Computed values

| Compound | Space group | Method | Average DOS within approximately ±0.2 eV of the Fermi level [states/eV per atom] | Mean carrier speed at the Fermi energy [10⁵ m/s] |
|---|---|---|---|---|
| AlCu | Cmmm | GGA-PBE | 0.259 | 8.625 |